DFT results

Crystal  Symmetry  Case  Theory  Remark  Substitution energy E$_{sub}$ [eV]
PtTe  R$\bar{3}$m  platinum-site germanium, 1 in 14  LDA  doubtful: it includes the strain energy of another functional's geometry  0.92
Ca$_{2}$Au$_{3}$Ga$_{4}$Al  C222  gallium-site tin (site 2 of 3), 1 in 12  r²SCAN+SOC  doubtful: it includes the strain energy of another functional's geometry  0.32
HfZr$_{2}$Ta$_{3}$N$_{6}$  P3m1  tantalum-site sodium (site 1 of 3), 1 in 12  HSE06  doubtful: it includes the strain energy of another functional's geometry  2.43
L12 FePt3  Pm-3m  As substituting for Pt, 1 in 24  r²SCAN+rVV10  not the ground state; doubtful: it includes the strain energy of another functional's geometry  0.78
Ni$_{4}$AgIn  F$\bar{4}$3m  silver-site palladium, 1 in 4  AM05  not the ground state; doubtful: it includes the strain energy of another functional's geometry  -0.62
Hf$_{6}$PdIn$_{2}$  P$\bar{6}$2m  indium-site cadmium, 1 in 6  BEEF-vdW  doubtful: it includes the strain energy of another functional's geometry  0.68
AgBi$_{2}$O$_{3}$F  P2$_{1}$/m  silver-site lead, 1 in 4  HSE06  doubtful: it includes the strain energy of another functional's geometry  0.50
Zr$_{4}$CN$_{3}$  P$\bar{1}$  carbon-site phosphorus, 1 in 4  r²SCAN+rVV10  doubtful: it includes the strain energy of another functional's geometry  1.35
CdAs2  I4122  Sb substituting for As, 1 in 16  r2SCAN  -  0.22
BaSbSe2F  P21/c  Rb substituting for Ba, 1 in 8  vdW-DF-cx  doubtful: it includes the strain energy of another functional's geometry  3.75
hexagonal indium mononitride  -  indium-site tantalum, 1 in 18  MACE-MPA-0 (machine-learned potential)  -  -1.55
AlB2-type MgB2  P6/mmm  P substituting for B, 1 in 48  r²SCAN+rVV10  -  -0.44
WAlO$_{4}$  C2/m  tungsten-site antimony, 1 in 6  LDA  doubtful: it includes the strain energy of another functional's geometry  2.83
chalcopyrite AgGaS2  I-42d  Ge substituting for Ag, 1 in 8  PBEsol  -  1.98
ordered Hg$_{0.5}$Zn$_{0.5}$Se  I$\bar{4}$2d  zinc-site indium, 1 in 8  LDA  doubtful: it includes the strain energy of another functional's geometry  0.86
skutterudite iridium triarsenide  -  iridium-site nickel, 1 in 8  PET-OMat-S (machine-learned potential)  -  0.94
ZrSi2  C2/c  Bi substituting for Si (next to 4 Si and 4 Zr), 1 in 20  r²SCAN+rVV10+SOC  doubtful: it includes the strain energy of another functional's geometry  1.78
Nb4C2SiGe  P-6m2  P substituting for C, 1 in 8  OFR2  doubtful: it includes the strain energy of another functional's geometry  0.83
MgY$_{2}$Ag  Fm$\bar{3}$m  silver-site platinum, 1 in 8  PBEsol  -  -1.76
Cu$_{3}$Zn  I4/mmm  zinc-site gallium, 1 in 9  MACE-MPA-0 (machine-learned potential)  -  -0.18
MgPt$_{8}$  I4/mmm  platinum-site silver (next to 1 Mg and 11 Pt), 1 in 24  PET-OMat-S (machine-learned potential)  -  0.44
Ir$_{4}$Rh  C2/m  rhodium-site platinum, 1 in 6  r2SCAN  -  0.34
MgAgZn2  I4/mmm  Au substituting for Zn, 1 in 16  r2SCAN  -  -0.93
Y$_{4}$TaN$_{5}$  I4  nitrogen-site oxygen (6-fold site), 1 in 20  r2SCAN  -  -2.15
ordered ZrS$_{1.5}$Te$_{0.5}$  C2/m  sulfur-site antimony (site 2 of 3), 1 in 18  mBEEF  doubtful: it includes the strain energy of another functional's geometry  3.03
AgZn$_{2}$GaSe$_{4}$  Pm  gallium-site lead, 1 in 4  SG4  doubtful: it includes the strain energy of another functional's geometry  0.89
hexagonal chromium heminitride  -  chromium-site aluminum, 1 in 18  HSE06  doubtful: the cell isn't fully relaxed  -1.37
TaRhCo$_{4}$  F$\bar{4}$3m  tantalum-site molybdenum, 1 in 4  PBEsol  -  1.13
ordered Hf$_{0.2}$Zr$_{0.8}$Zn  P4/mmm  hafnium-site molybdenum, 1 in 4  PBEsol  -  1.60
scheelite-type calcium molybdenum oxide  -  calcium-site gadolinium, 1 in 4  r2SCAN  doubtful: it includes the strain energy of another functional's geometry  -0.30
α-cobalt metal  P6$_{3}$/mmc  substitutional chromium, 1 in 36  r2SCAN  doubtful: it includes the strain energy of another functional's geometry  0.81
chalcopyrite copper thiogallate  I$\bar{4}$2d  copper-site tellurium, 1 in 8  r2SCAN  -  3.46